Calculated properties

compound; symmetry; functional; remark; mixing energy relative to BeTi and GaTi in the Pm3̄m structure [meV/atom]
BeGa₂Ti₃; P3̄m1, no. 164; revPBE; doubtful: it includes the strain energy of another functional's geometry; 11.87